Calculated properties

We ran r²SCAN on LaPRh in I41md and found that its cell volume per atom is 20.5 A^3/atom.